Calculated properties

Q: What does r2SCAN give for the (02-21) face of Ga5S21Y9 (R3)?
A: The γ_surf is 0.72 J/m^2.

Task: estimate the r²SCAN+rVV10 result for orthorhombic bismuth chromite.
Answer: shear modulus 88 GPa and Young's modulus (Y) 230 GPa

Q: What does r2SCAN give for BeCu4Er (P-6m2) (remark: 4f moments left out)?
A: The net spin moment is 0.00 Bohr magnetons per atom.

Task: estimate the r²SCAN+rVV10 result for CClCs3O3 (R-3c).
Answer: net spin moment 0.00 Bohr magnetons per atom

Q: What does r2SCAN give for HoMgNi (P-62m)?
A: The average volume per atom is 19.5 Å3/atom.

Task: estimate the BEEF-vdW, on RPBE's structures result for the (1 0 0) face of Co4Fe3Ga (P4/mmm) (slab: large).
Answer: H2O adsorption energy (BEEF-vdW) -0.36 eV, NH3 adsorption energy (BEEF-vdW) -0.69 eV and E_ads(H2O) − E_ads(NH3) (BEEF-vdW) 0.33 eV

Q: What does LDA give for BeSe4Zn3 (I-42m)?
A: The enthalpy of formation is -0.70 eV/atom.

Task: estimate the r2SCAN result for Pt3Sn2 (Cmcm).
Answer: shear modulus 42 GPa and Young's modulus (Y) 115 GPa

Task: estimate the r2SCAN result for the (103) surface of TlHo3Te2 (Immm) (remark: on (103), next to Ho and Tl).
Answer: dissociation barrier of adsorbed H2 (r2SCAN) 0.61 eV, r2SCAN E_act for surface dissociation of H2 (gas-phase initial state) 0.339 eV, E_ads(dissociated H2, adjacent fragments, r2SCAN) 0.00 eV and H2 dissociation TS energy (r2SCAN) 0.34 eV

Task: estimate the r2SCAN result for Hf15CdGe16 (Cm).
Answer: enthalpy of formation -0.58 eV/atom

Task: estimate the an optimally tuned hybrid (PBE-based) result for AgZn2InTe4 (I-42m).
Answer: tuned short-range exact-exchange admixture 32.2 % and quadratic spread of the Wannier function used to tune the functional 3.45 Å²

Q: What does r2SCAN give for the (10-10) face of 211 MAX phase AlCNb2?
A: The r2SCAN energy change on adsorption of H2O without dissociation is -0.76 eV.

Task: estimate the r²SCAN+rVV10 result for Al3Hf4 (P6/mmm).
Answer: enthalpy of formation -0.45 eV/atom

Task: estimate the r2SCAN result for C3GaTa4 (P63/mmc) (spin-unpolarized).
Answer: density ρ 13.58 g cm⁻³, cohesive energy E_c 7.85 eV/atom and density of states at the Fermi energy 0.302 per eV per atom

Q: What does HSE06 give for Al2GeMgN4 (Pc)?
A: The average volume per atom is 11.0 Å3/atom.

Q: What does HSE06 give for Sr2CuFeO3S (P4/nmm)?
A: The calculated minimum vertical gap between the valence and conduction bands is 2.45 eV.